First-principles data

Sc5Sb4S [Immm] by GGA-PBEsol → D(E) averaged from about 0.4 eV below to about 0.4 eV above E<sub>F</sub> 0.300 states/eV per atom
WRuIr2O8 [Cmm2], neutral H interstitial, 24-atom cell by GGA-PBEsol → D(E) averaged from about 0.4 eV below to about 0.4 eV above E<sub>F</sub> 0.457 states/eV per atom
monoclinic RhPt<sub>2</sub>Pd<sub>8</sub> [C2/m, No. 12] by BLYP → D(E) averaged from about 0.4 eV below to about 0.4 eV above E<sub>F</sub> 1.683 states/eV per atom
trigonal Y<sub>3</sub>RhPd<sub>2</sub>Sn<sub>3</sub> [P31m, No. 157], Ge<sub>Sn</sub>, sublattice concentration 1/9 by r²SCAN+SOC → D(E) averaged from about 0.4 eV below to about 0.4 eV above E<sub>F</sub> 0.343 states/eV per atom
Sr2Ag4GaSn3 [C222] by rev-vdW-DF2 → D(E) averaged from about 0.4 eV below to about 0.4 eV above E<sub>F</sub> 0.483 states/eV per atom
Ba6Zn3InGe4 [C2] by r²SCAN → D(E) averaged from about 0.4 eV below to about 0.4 eV above E<sub>F</sub> 0.527 states/eV per atom, mixing enthalpy with respect to Immm Ba<sub>3</sub>Zn<sub>2</sub>Ge<sub>2</sub> and Immm Ba<sub>3</sub>In<sub>2</sub>Ge<sub>2</sub> 3.527 meV/atom
In11SnSe12 [Cm] by rMS-RPBEl → D(E) averaged from about 0.4 eV below to about 0.4 eV above E<sub>F</sub> 0.167 states/eV per atom
WPdAu3 [Cm] by r²SCAN → D(E) averaged from about 0.4 eV below to about 0.4 eV above E<sub>F</sub> 0.815 states/eV per atom, mixing enthalpy with respect to I4/m WPd<sub>4</sub> and I4/m WAu<sub>4</sub> -54.94 meV/atom
orthorhombic Sc<sub>2</sub>Sn<sub>5</sub>Ge [Amm2, No. 38] by GGA-PBEsol → D(E) averaged from about 0.4 eV below to about 0.4 eV above E<sub>F</sub> 0.508 states/eV per atom
tetragonal Cr<sub>2</sub>Pd<sub>9</sub>Zn [P4/mmm, No. 123], Fe<sub>Cr</sub>, sublattice concentration 1/8 by r²SCAN (remark: not the ground state) → D(E) averaged from about 0.4 eV below to about 0.4 eV above E<sub>F</sub> 1.054 states/eV per atom, spin polarization near E<sub>F</sub> 29.36 %, largest on-site spin moment 3.505 μ_B
tetragonal Ti<sub>5</sub>Ru<sub>4</sub>Ga [P4/mmm, No. 123], neutral V<sub>Ru</sub> (site 2 of 2), 40-atom supercell by HSE → D(E) averaged from about 0.4 eV below to about 0.4 eV above E<sub>F</sub> 0.311 states/eV per atom
monoclinic Zr<sub>4</sub>BN<sub>2</sub> [P2<sub>1</sub>/m, No. 11], neutral N<sub>i</sub>, 28-atom supercell by HSE → D(E) averaged from about 0.4 eV below to about 0.4 eV above E<sub>F</sub> 0.275 states/eV per atom
rhombohedral WSi<sub>4</sub>C<sub>5</sub> [R3m, No. 160], neutral O<sub>i</sub>, 40-atom supercell by GFN1-xTB (tight binding) → D(E) averaged from about 0.4 eV below to about 0.4 eV above E<sub>F</sub> 0.143 states/eV per atom
BaAu8Cu4 [C2/m], neutral Au-on-Cu antisite, 26-atom cell by r²SCAN+D4 (remark: doubtful) → D(E) averaged from about 0.4 eV below to about 0.4 eV above E<sub>F</sub> 0.239 states/eV per atom
tetragonal MgLa<sub>4</sub>Zn [P4/mmm, No. 123], Al<sub>Mg</sub>, sublattice concentration 1/4 by r²SCAN+D3(BJ)+SOC → D(E) averaged from about 0.4 eV below to about 0.4 eV above E<sub>F</sub> 1.122 states/eV per atom
tetragonal Sc<sub>2</sub>ZrGa<sub>9</sub> [P4/mmm, No. 123], neutral O<sub>i</sub>, 24-atom supercell by r²SCAN → D(E) averaged from about 0.4 eV below to about 0.4 eV above E<sub>F</sub> 0.353 states/eV per atom
tetragonal VRh [P4/mmm, No. 123], W<sub>V</sub>, sublattice concentration 1/16 by r²SCAN → D(E) averaged from about 0.4 eV below to about 0.4 eV above E<sub>F</sub> 1.001 states/eV per atom
orthorhombic PdAu<sub>5</sub>In<sub>2</sub> [Pbam, No. 55], neutral V<sub>Au</sub> (site 2 of 3), 32-atom supercell by HSE03 → D(E) averaged from about 0.4 eV below to about 0.4 eV above E<sub>F</sub> 0.298 states/eV per atom
tetragonal La<sub>3</sub>Al<sub>2</sub> [P4/mbm, No. 127], Ga<sub>Al</sub>, 25% Ga-doped by GGA-PBEsol → D(E) averaged from about 0.4 eV below to about 0.4 eV above E<sub>F</sub> 1.245 states/eV per atom
tetragonal TiTa<sub>2</sub>Mo<sub>5</sub> [I4/mmm, No. 139] by HISS → D(E) averaged from about 0.4 eV below to about 0.4 eV above E<sub>F</sub> 0.731 states/eV per atom
CaY2Te3 [P-3m1], I substituting for Te (next to 3 Ca and 3 Y), 1 in 27 by r²SCAN → D(E) averaged from about 0.4 eV below to about 0.4 eV above E<sub>F</sub> 0.391 states/eV per atom
tetragonal Ti<sub>2</sub>Rh<sub>2</sub>Ni<sub>2</sub>GaAl [P-4m2, No. 115], neutral Al<sub>Ga</sub>, 32-atom supercell by HSE → D(E) averaged from about 0.4 eV below to about 0.4 eV above E<sub>F</sub> 0.603 states/eV per atom
trigonal Sc<sub>6</sub>PdSi<sub>2</sub> [P31m, No. 157], neutral Pd<sub>Sc</sub> (4-fold site), 27-atom supercell by N12 → D(E) averaged from about 0.4 eV below to about 0.4 eV above E<sub>F</sub> 1.164 states/eV per atom
C15 NbCo<sub>2</sub> [Fd-3m, No. 227], Cd<sub>Nb</sub>, sublattice concentration 1/8 by AM05 → D(E) averaged from about 0.4 eV below to about 0.4 eV above E<sub>F</sub> 1.604 states/eV per atom, spin polarization near E<sub>F</sub> -15.25 %, net spin magnetic moment per cell 8.046 μ_B, largest on-site spin moment 0.566 μ_B
spinel MgV2O4 [Fd-3m], Cr substituting for Mg, 1 in 4 by r²SCAN (remark: not the ground state; doubtful: the cells may differ in a second way, such as a distortion that only some of them made, so their differences needn't come from the stated change) → D(E) averaged from about 0.4 eV below to about 0.4 eV above E<sub>F</sub> 0.361 states/eV per atom
MgPdGa [Pnma] by r²SCAN+SOC → D(E) averaged from about 0.4 eV below to about 0.4 eV above E<sub>F</sub> 0.294 states/eV per atom
LaB8 [P6/mmm] by WC → D(E) averaged from about 0.4 eV below to about 0.4 eV above E<sub>F</sub> 0.399 states/eV per atom
trigonal ZrNbMoN<sub>3</sub> [P-3m1, No. 164], In<sub>Mo</sub>, sublattice concentration 1/8 by r²SCAN → D(E) averaged from about 0.4 eV below to about 0.4 eV above E<sub>F</sub> 0.388 states/eV per atom
triclinic CaAg<sub>11</sub>Zn [P-1, No. 2], neutral V<sub>Ag</sub> (next to 9 Ag, 2 Ca and 1 Zn), 26-atom supercell by AM05 → D(E) averaged from about 0.4 eV below to about 0.4 eV above E<sub>F</sub> 0.311 states/eV per atom
hexagonal Y<sub>8</sub>Ru [P-62m, No. 189] by GGA-PBEsol → D(E) averaged from about 0.4 eV below to about 0.4 eV above E<sub>F</sub> 1.236 states/eV per atom
monoclinic Ca<sub>3</sub>Zn<sub>2</sub>Ga<sub>9</sub> [C2/m, No. 12], Hg<sub>Ga</sub> (12-fold site), sublattice concentration 1/18 by r²SCAN+SOC → D(E) averaged from about 0.4 eV below to about 0.4 eV above E<sub>F</sub> 0.306 states/eV per atom
tetragonal AuLi<sub>4</sub> [I4/m, No. 87] by r²SCAN → D(E) averaged from about 0.4 eV below to about 0.4 eV above E<sub>F</sub> 0.324 states/eV per atom